Simulation summary

According to rev-vdW-DF2, a sheet of 1T-CrTe2 (space group P-3m1) (1 layer) has a net magnetic moment μ of 0.8 μB/atom.
At the PBE+U level, the NaCrS2(11-20) surface (space group No. 164) (7.0 Å slab) shows a net magnetic moment μ of 0.8 μB/atom.
According to GGA-PBE, the (110) surface of CoPtPdNi (space group P4mm) (5.6 Å film) has a net magnetic moment μ of 0.9 μB/atom.
At the RPBE level, L11 NiCu (space group No. 166) (remark: doubtful) shows a net magnetic moment μ of 0.1 μB/atom.
At the GGA-PBE level, the (101) surface of Fe2B (space group I4/mcm) (4.8 Å film) shows a net magnetic moment μ of 1.4 μB/atom.
According to GGA-PBEsol, the L10 NiFe(110) surface (8.7 Å slab) has a net magnetic moment μ of 1.7 μB/atom.
According to GGA-PBE, a film with its surfaces parallel to the (110) planes of MnSb4 (about 8 Å thick, with bismuth in place of the outermost antimony) has a net magnetic moment μ of 0.7 μB/atom.
At the HSE level, the rutile-type VF2(001) surface (8.2 Å slab) shows a net magnetic moment μ of 1.0 μB/atom.
At the rev-vdW-DF2 level, a nanosheet of Cr2Cl3Br3 (space group No. 146) (1L) shows a net magnetic moment μ of 0.8 μB/atom.
According to PBE+U, the (001) surface of NiWO4 (space group P2/c) (7.4 Å film) has a net magnetic moment μ of 0.3 μB/atom.
According to LDA, L12 Fe3Ni has a net magnetic moment μ of 2.1 μB/atom.
According to GGA-PBEsol, the (010) surface of GdY5 (space group Amm2) (3.6 Å film) has a net magnetic moment μ of 1.8 μB/atom.